Computed values

Crystal; System; Functional; Remark; Result
gas-phase ligand exchange Pt(acac)2 + BH3 → PtH(acac) + BH2OC(CH3)(CHC(CH3)(O)); acac: acetylacetonate; transition-state theory with Eckart tunneling on r2SCAN-D4//ωB97X-D3(BJ); "not checked against measurements; the pair may be trapped as a complex"; "log10 k_HPL at 100 °C (k in cm³/molecule/s) -17.2; log10 k_HPL at 200 °C (k in cm³/molecule/s) -16.4; log10 k_HPL at 300 °C (k in cm³/molecule/s) -15.8; log10 k_HPL at 400 °C (k in cm³/molecule/s) -15.4"
OsO4 + H2 → OsH(O)3(OH) (addition, gas phase); -; transition-state theory with Eckart tunneling on ωB97M-V//ωB97X-D3(BJ); "not checked against measurements; may be far slower at low pressure"; "log10 k_HPL at 100 °C (k in cm³/molecule/s) -41.3; log10 k_HPL at 200 °C (k in cm³/molecule/s) -35.9; log10 k_HPL at 300 °C (k in cm³/molecule/s) -31.8; log10 k_HPL at 400 °C (k in cm³/molecule/s) -28.8"
bimolecular oxidative-addition reaction between CuCl(g) and CH3OH(g) producing CuH(CH3O)Cl(g); -; transition-state theory with Eckart tunneling on PW6B95-D3(BJ)//ωB97X-D3(BJ); "the same calculation in ωB97M-V missed its lab check on rates; needs a change of spin, so may be far slower; may be far slower at low pressure; the pair may be trapped as a complex; a path in another spin may be far faster"; "log10(k_∞/cm³ molecule⁻¹ s⁻¹) at 100 °C on the triplet surface -48.8; log10(k_∞/cm³ molecule⁻¹ s⁻¹) at 200 °C on the triplet surface -41.2; log10(k_∞/cm³ molecule⁻¹ s⁻¹) at 300 °C on the triplet surface -36.1; log10(k_∞/cm³ molecule⁻¹ s⁻¹) at 400 °C on the triplet surface -32.5"
the gas-phase ligand exchange TiI4 + TiCl4 → TiClI3 + TiCl3I; -; transition-state theory with Eckart tunneling on r2SCAN-D4//ωB97X-D3(BJ); not checked against measurements; "log10 k_HPL at 100 °C (k in cm³/molecule/s) -18.5; log10 k_HPL at 200 °C (k in cm³/molecule/s) -17.8; log10 k_HPL at 300 °C (k in cm³/molecule/s) -17.3; log10 k_HPL at 400 °C (k in cm³/molecule/s) -16.9"
the gas-phase ligand exchange Ir(acac)(CO)2 + SiH2Cl2 → IrH(CO)2 + SiHCl2OC(CH3)(CHC(CH3)(O)); acac: acetylacetonate; transition-state theory with Eckart tunneling on r2SCAN-D4//ωB97X-D3(BJ); not checked against measurements; "log10 k_HPL at 100 °C (k in cm³/molecule/s) -28.1; log10 k_HPL at 200 °C (k in cm³/molecule/s) -25.3; log10 k_HPL at 300 °C (k in cm³/molecule/s) -23.5; log10 k_HPL at 400 °C (k in cm³/molecule/s) -22.3"
gas-phase reaction Al(CH3CH(CH3)O)(CH3)2 + cyclo[NHSiH2NHSiH2] → Al(NHSiH2NHSiH2CH3)(CH3CH(CH3)O)(CH3); "second reactant: a molecular model of a silazane ring of two Si; surface modeled: silicon nitride"; transition-state theory with Eckart tunneling on PBE0-D3(BJ)//ωB97X-D3(BJ); "not checked against measurements; a structure keeps a stray imaginary mode; overstated, as the saddle lies below the reactants"; "log10 k_HPL at 100 °C (k in cm³/molecule/s) -12.5; log10 k_HPL at 200 °C (k in cm³/molecule/s) -13.4; log10 k_HPL at 300 °C (k in cm³/molecule/s) -13.9; log10 k_HPL at 400 °C (k in cm³/molecule/s) -14.3"
gas-phase oxidative addition CuCp + Si2H6 → Cu(SiH3)2Cp; -; transition-state theory with Eckart tunneling on PBE0-D3(BJ)//ωB97X-D3(BJ); "the same calculation in ωB97M-V missed its lab check on rates; in ωB97M-V at 300 °C it's limited by collisions, so only an upper bound; overstated, as the saddle lies below the reactants; may be far slower at low pressure"; "log10 k_HPL at 100 °C (k in cm³/molecule/s) -9.5; log10 k_HPL at 200 °C (k in cm³/molecule/s) -9.4; log10 k_HPL at 300 °C (k in cm³/molecule/s) -9.4; log10 k_HPL at 400 °C (k in cm³/molecule/s) -9.3"
abstraction WF6(g) + SiH3(g) → WF5(g) + SiH3F(g); -; transition-state theory with Eckart tunneling on PW6B95-D3(BJ)//ωB97X-D3(BJ); "not checked against measurements; strong spin-orbit coupling is left out"; "log10 k_HPL at 100 °C (k in cm³/molecule/s) -15.0; log10 k_HPL at 200 °C (k in cm³/molecule/s) -14.5; log10 k_HPL at 300 °C (k in cm³/molecule/s) -14.1; log10 k_HPL at 400 °C (k in cm³/molecule/s) -13.8"
bimolecular oxidative-addition reaction between Rh(CH2CHCH2)(CO)2(g) and SiH2Cl2(g) producing Rh(CH2CHCH2)(SiH2Cl)Cl(CO)2(g); -; transition-state theory with Eckart tunneling on r2SCAN-D4//ωB97X-D3(BJ); "the same calculation in ωB97M-V missed its lab check on rates; may be far slower at low pressure"; "log10 k_HPL at 100 °C (k in cm³/molecule/s) -24.3; log10 k_HPL at 200 °C (k in cm³/molecule/s) -22.4; log10 k_HPL at 300 °C (k in cm³/molecule/s) -21.2; log10 k_HPL at 400 °C (k in cm³/molecule/s) -20.3"
gas-phase reaction C6H5NH2 + SiCl(OSiH3)3 → HCl + Si(OSiH3)3(NHC6H5); "second reactant: a molecular model of a chloride; surface modeled: silica"; transition-state theory with Eckart tunneling on r2SCAN-D4//ωB97X-D3(BJ); not checked against measurements; "log10 k_HPL at 100 °C (k in cm³/molecule/s) -24.5; log10 k_HPL at 200 °C (k in cm³/molecule/s) -23.1; log10 k_HPL at 300 °C (k in cm³/molecule/s) -22.1; log10 k_HPL at 400 °C (k in cm³/molecule/s) -21.4"
gas-phase reaction MoF6 + SiH3NHSiH3 → Mo(N(SiH3)2)F5 + HF; "second reactant: a molecular model of an imide bridge; surface modeled: silicon nitride"; transition-state theory with Eckart tunneling on PW6B95-D3(BJ)//ωB97X-D3(BJ); not checked against measurements; "log10 k_HPL at 100 °C (k in cm³/molecule/s) -27.0; log10 k_HPL at 200 °C (k in cm³/molecule/s) -24.6; log10 k_HPL at 300 °C (k in cm³/molecule/s) -22.9; log10 k_HPL at 400 °C (k in cm³/molecule/s) -21.7"
ligand redistribution GeH4(g) + Al(CH3)3(g) → GeH3CH3(g) + AlH(CH3)2(g); -; transition-state theory with Eckart tunneling on CCSD(T)//ωB97X-D3(BJ); "not checked against measurements; its basis overbinds saddles with such heavy atoms, so the barrier is probably too low"; "log10 k_HPL at 100 °C (k in cm³/molecule/s) -30.4; log10 k_HPL at 200 °C (k in cm³/molecule/s) -26.8; log10 k_HPL at 300 °C (k in cm³/molecule/s) -24.4; log10 k_HPL at 400 °C (k in cm³/molecule/s) -22.7"
bimolecular oxidative-addition reaction between RhCl(CO)2(g) and H2(g) producing RhH2Cl(CO)2(g); -; transition-state theory with Eckart tunneling on PW6B95-D3(BJ)//ωB97X-D3(BJ); "the same calculation in ωB97M-V missed its lab check on rates; overstated, as the saddle lies below the reactants; may be far slower at low pressure"; "log10 k_HPL at 100 °C (k in cm³/molecule/s) -10.2; log10 k_HPL at 200 °C (k in cm³/molecule/s) -10.6; log10 k_HPL at 300 °C (k in cm³/molecule/s) -10.9; log10 k_HPL at 400 °C (k in cm³/molecule/s) -11.1"
bimolecular oxidative-addition reaction between Mo(CO)5(g) and CH4(g) producing MoH(CH3)(CO)5(g); -; transition-state theory with Eckart tunneling on PW6B95-D3(BJ)//ωB97X-D3(BJ); "the same calculation in ωB97M-V missed its lab check on rates; may be far slower at low pressure"; "log10 k_HPL at 100 °C (k in cm³/molecule/s) -28.5; log10 k_HPL at 200 °C (k in cm³/molecule/s) -25.1; log10 k_HPL at 300 °C (k in cm³/molecule/s) -22.7; log10 k_HPL at 400 °C (k in cm³/molecule/s) -21.1"
the gas-phase ligand exchange SiCl(CH3)3 + Al(CH3)3 → Si(CH3)4 + Al(CH3)2Cl; -; transition-state theory with Eckart tunneling on ωB97M-V//ωB97X-D3(BJ); not checked against measurements; "log10 k_HPL at 100 °C (k in cm³/molecule/s) -28.6; log10 k_HPL at 200 °C (k in cm³/molecule/s) -25.8; log10 k_HPL at 300 °C (k in cm³/molecule/s) -24.0; log10 k_HPL at 400 °C (k in cm³/molecule/s) -22.6"
gas-phase reaction Hf(MeCp)2(CH3)2 + B(OH)(OSiH3)2 → Hf(OB(OSiH3)2)(MeCp)2(CH3) + CH4; "second reactant: a molecular model of boron's hydroxyl; surface modeled: silica"; transition-state theory with Eckart tunneling on PBE0-D3(BJ)//ωB97X-D3(BJ); not checked against measurements; "log10 k_HPL at 100 °C (k in cm³/molecule/s) -20.4; log10 k_HPL at 200 °C (k in cm³/molecule/s) -19.8; log10 k_HPL at 300 °C (k in cm³/molecule/s) -19.4; log10 k_HPL at 400 °C (k in cm³/molecule/s) -19.2"
gas-phase reaction Al(CH3CH(CH3)O)(CH3)2 + cyclo[OSiH2OSiH2OSiH2] → Al(OSiH2OSiH2OSiH2OCH(CH3)2)(CH3)2; "second reactant: a molecular model of a siloxane ring of three Si; surface modeled: silica"; transition-state theory with Eckart tunneling on PW6B95-D3(BJ)//ωB97X-D3(BJ); "not checked against measurements; overstated, as the saddle lies below the reactants"; "log10 k_HPL at 100 °C (k in cm³/molecule/s) -9.6; log10 k_HPL at 200 °C (k in cm³/molecule/s) -9.5; log10 k_HPL at 300 °C (k in cm³/molecule/s) -9.7; log10 k_HPL at 400 °C (k in cm³/molecule/s) -10.3"
gas-phase reaction WCl5 + Si(NH2)4 → W(NH2)Cl4 + SiCl(NH2)3; "second reactant: a molecular model of an amino group; surface modeled: silicon nitride"; transition-state theory with Eckart tunneling on PW6B95-D3(BJ)//ωB97X-D3(BJ); "not checked against measurements; another of the model's groups binds in the highest saddle, which may lie too low; overstated, as the saddle lies below the reactants; strong spin-orbit coupling is left out"; "log10 k_HPL at 100 °C (k in cm³/molecule/s) -12.8; log10 k_HPL at 200 °C (k in cm³/molecule/s) -13.6; log10 k_HPL at 300 °C (k in cm³/molecule/s) -14.1; log10 k_HPL at 400 °C (k in cm³/molecule/s) -14.5"
protolytic elimination of HCl from WOCl4 + H2O2 to form WO(OOH)Cl3 in the gas phase; -; transition-state theory with Eckart tunneling on r2SCAN-D4//ωB97X-D3(BJ); the same calculation in ωB97M-V missed its lab check on rates; "log10 k_HPL at 100 °C (k in cm³/molecule/s) -15.1; log10 k_HPL at 200 °C (k in cm³/molecule/s) -14.9; log10 k_HPL at 300 °C (k in cm³/molecule/s) -14.8; log10 k_HPL at 400 °C (k in cm³/molecule/s) -14.6"
the gas-phase protolysis HfI4 + CH3OH → Hf(CH3O)I3 + HI; -; transition-state theory with Eckart tunneling on PW6B95-D3(BJ)//ωB97X-D3(BJ); the same calculation in ωB97M-V missed its lab check on rates; "log10 k_HPL at 100 °C (k in cm³/molecule/s) -14.7; log10 k_HPL at 200 °C (k in cm³/molecule/s) -14.5; log10 k_HPL at 300 °C (k in cm³/molecule/s) -14.3; log10 k_HPL at 400 °C (k in cm³/molecule/s) -14.2"
gas-phase ligand exchange Mo(CH2CHCH2)Cp(CO)2 + Al(CH3)3 → Mo(CH2CHCH2)(CH3)(CO)2 + Al(CH3)2Cp; -; transition-state theory with Eckart tunneling on ωB97M-V//ωB97X-D3(BJ); not checked against measurements; "log10 k_HPL at 100 °C (k in cm³/molecule/s) -38.4; log10 k_HPL at 200 °C (k in cm³/molecule/s) -32.9; log10 k_HPL at 300 °C (k in cm³/molecule/s) -29.8; log10 k_HPL at 400 °C (k in cm³/molecule/s) -27.6"
gas-phase ligand exchange Ru(EtCp)2 + AlCl3 → Ru(EtCp)Cl + Al(EtCp)Cl2; -; transition-state theory with Eckart tunneling on r2SCAN-D4//ωB97X-D3(BJ); "not checked against measurements; in ωB97M-V at 300 °C it's limited by the products' separation, so only an upper bound"; "log10 k_HPL at 100 °C (k in cm³/molecule/s) -39.2; log10 k_HPL at 200 °C (k in cm³/molecule/s) -32.4; log10 k_HPL at 300 °C (k in cm³/molecule/s) -28.0; log10 k_HPL at 400 °C (k in cm³/molecule/s) -24.9"
the gas-phase ligand exchange ScCp3 + Al(CH3)3 → Sc(CH3)Cp2 + Al(CH3)2Cp; -; transition-state theory with Eckart tunneling on PW6B95-D3(BJ)//ωB97X-D3(BJ); "not checked against measurements; overstated, as the saddle lies below the reactants"; "log10 k_HPL at 100 °C (k in cm³/molecule/s) -15.5; log10 k_HPL at 200 °C (k in cm³/molecule/s) -14.1; log10 k_HPL at 300 °C (k in cm³/molecule/s) -13.9; log10 k_HPL at 400 °C (k in cm³/molecule/s) -13.9"
the gas-phase reaction CH3CH2OH + SiCl(OSiH3)3 → HCl + Si(OSiH3)3(OCH2CH3); "second reactant: a molecular model of a chloride; surface modeled: silica"; transition-state theory with Eckart tunneling on ωB97M-V//ωB97X-D3(BJ); not checked against measurements; "log10 k_HPL at 100 °C (k in cm³/molecule/s) -23.7; log10 k_HPL at 200 °C (k in cm³/molecule/s) -22.3; log10 k_HPL at 300 °C (k in cm³/molecule/s) -21.3; log10 k_HPL at 400 °C (k in cm³/molecule/s) -20.5"